[r2SCAN] antiperovskite Ca₃SnO (space group Pm3̄m), Te_Sn defect, sublattice concentration 1/7: unit-cell edge length a = 4.814 Å, average nearest-neighbor distance at the 12-coordinate dopant site = 3.469 Å, ΔV/V (per-atom volumes) = -0.177 %
[r2SCANh] tetragonal zircon BiVO4 (space group I41/amd): calculated width of the largest electronic gap close to E_F = 3.707 eV, calculated energy gap between occupied and unoccupied states = 3.707 eV